Formula	Space group	System	Method	Remark	Result
(110)-oriented intermetallic Ti8Ir2Ga surface	C2/m	4.1 Å film	r2SCAN	-	work function 3.44 eV
(110)-oriented SiSn surface	Pnnm	9.8 Å film, hydrogen-capped	r2SCAN	-	surface energy relative to the bulk and H2 molecules 0.467 J/m²
Nb3WSi2C6	P3m1	Ta atom occupying a Nb lattice site (site 1 of 3), 1 in 9	MACE-MPA-0 (machine-learned potential)	-	substitution energy -0.11 eV
Fe2Zr2CSi2	C2/m	(100) surface, 4.0 Å film	r2SCAN	-	work function 4.04 eV
intermetallic Y3Ag2Al	P-3m1	-	PET-OMat-S (machine-learned potential)	without LO-TO splitting	highest zone-center phonon frequency 233 cm-1
intermetallic IrRhCoAl3	P4mm	Ag atom occupying an Ir lattice site, 1 in 4	vdW-DF-cx	doubtful: it includes the strain energy of another functional's geometry	substitution energy 2.27 eV
lanthanum gallium germanide La3Ga3Ge	Imm2	(010) surface plane, 11.1 Å film	PBEsol	-	surface energy 1.24 J/m2
Cd6S5Se	R3	-	HSE06	-	theoretical widest gap near the Fermi level 2.043 eV; theoretical gap between filled and empty levels 2.043 eV
intermetallic Ni2Au3CuSn6	P-3m1	neutral Sn vacancy (site 1 of 3), 36-atom cell, from the pure elements	PBEsol	-	formation energy 1.64 eV
(110)-oriented InGaAsSb surface	P4mm	8.1 Å film	r²SCAN+SOC	-	density of states within about 0.2 eV of the Fermi level 0.156 states/eV per atom
Hf2AlN MAX phase	P6_3/mmc	-	PET-OMat-S (machine-learned potential)	-	formation energy -1.11 eV/atom
intermetallic Au5Cu3Sn8	P3m1	neutral N in an interstitial position, 48-atom cell	r²SCAN+SOC	-	density of states within about 0.4 eV of the Fermi level 0.339 states/eV per atom
magnesium cadmium mercury telluride MgCdHg2Te4	P-42m	Al atom occupying a Cd lattice site, 1 in 4	PET-OMat-S (machine-learned potential)	-	substitution energy 0.09 eV
sodium gallium iodide Na3GaI4	I4/mmm	(100) surface plane, 16.0 Å film	HSE12	-	ionization energy 5.48 eV
Ti3Ta3GeSi2	P-62m	-	HSE06	-	density of states within about 0.4 eV of the Fermi level 0.548 states/eV per atom; shear modulus (Hill average) 99.11 GPa; Young's modulus (Hill average) 253.7 GPa; elastic constant C11 320.5 GPa; elastic constant C12 114.7 GPa; elastic constant C13 147.2 GPa
barium thorium sulfide Ba2ThS6	P4_2/nmc	(100) surface plane, 5.5 Å film	HISS	-	electron affinity 2.03 eV
HfZr6C2N5	Imm2	B atom occupying a C lattice site (next to 2 Hf and 4 Zr), 1 in 4	HSE06	-	density of states within about 0.4 eV of the Fermi level 0.230 states/eV per atom
Sc3Rh2PdGa3	P-62m	(10-10) surface, 6.2 Å film	HSE06	-	theoretical band gap 0.00 eV
neodymium cobalt boride NdCo2B2	I4/mmm	-	rMS-RPBEl	doubtful: it includes the strain energy of another functional's geometry	formation energy -0.44 eV/atom
Fe6BGe2	P-62m	-	PBEsol	-	lattice constant a 6.230 Å; lattice constant c 2.945 Å; density 8.239 g/cm³; mean distance to the nearest neighbour 2.249 Å; mean distance from Ge to its 9 nearest neighbours 2.443 Å
Tl2Sn2S3	C2/c	neutral Sn vacancy, 28-atom cell, from the pure elements	r²SCAN+SOC	doubtful: it includes the strain energy of another functional's geometry	formation energy 1.39 eV
(110)-oriented intermetallic MgNbOsGa surface	F-43m	19.9 Å film	HSE06	-	theoretical band gap 0.00 eV
InGa5P3Sb3	P1	neutral antisite In on the Sb sublattice (site 3 of 3), 24-atom cell	HSE06	-	theoretical gap between filled and empty levels 0.000 eV
intermetallic Ti2Al3	-	slab model of the (100) surface, about 8 Å thick ({110} on the underlying cubic axes)	HSE06	-	work function 3.67 eV